compound  system  theory  remark  C_Q(⁶⁷Zn) [MHz]
amorphous InGaZnO4 (cooled at 270 K/ps)  Zn atom (bonded to 4 O; 3.70 Å from the defect) at an O vacancy (charge 0; the missing O was bonded to 1 In, 1 Ga and 2 Zn; nearest metals Zn at 1.8 Å, Ga at 1.9 Å, In at 2.0 Å, Zn at 2.5 Å and Zn at 3.7 Å)  HSE06 on r2SCAN geometries  such values missed their lab check; a learned potential made the glass  17.2